DFT results

| compound | system | method | remark | result |
|---|---|---|---|---|
| O interstitial near the interface of SiO2 and Si0.75Ge0.25(001) strained to Si | 1.9 Å into the amorphous SiO2 from interface 1, bonded to 1 Ge + 2 Si at charge +1, bonded to 2 Si at charge -2, Fermi level at the VBM of Si0.75Ge0.25, against O2 molecules | HISS | one site in one model; not checked against measurements | E_f (q = 0) -4.72 eV; E_f (q = -1) -2.16 eV |
| gallium vacancy in the vicinity of the interface between a pseudomorphic Al0.25Ga0.75N layer and GaN(0001) | 3.5 Å into the Al0.25Ga0.75N from interface 2, the N face, (000-1), of GaN against Al0.25Ga0.75N, at a site bonded to 4 N, Fermi level at the VBM of GaN, against α-Ga | HSE06 | one site in one model; the defect moves or rebonds away from this site; includes a wider rearrangement of the stack; a hybrid's energy for a metal is a doubtful reference; not checked against measurements | E_f (q = +4) 5.77 eV; E_f (q = +3) 5.77 eV; E_f (q = +2) 6.72 eV |
| self-trapped holes (a peroxide at charge +2) in amorphous Ga-Zn oxide (Ga:Zn = 1:2) | on atoms within a few Å of an O site at the top of the valence band, originally bonded to Zn at 1.94 Å, Zn at 1.95 Å, Zn at 1.99 Å, Zn at 2.04 Å, Fermi level at the conduction band minimum, against the perfect film | r2SCAN | a learned potential made the glass; not checked against measurements, and a related check on crystals missed; one site in one model; the holes would rather be in the valence band | E_f (q = +2) 4.11 eV |
| Si on Hf's site near the interface of amorphous HfO2 on amorphous In3GaZn2O8 | 6.2 Å into the amorphous HfO2 from interface 1, at a site bonded to 6 O, Fermi level at the VBM of amorphous In3GaZn2O8, against Si and hcp Hf | r2SCAN | one site in one model; not checked against measurements | E_f (q = 0) 3.08 eV |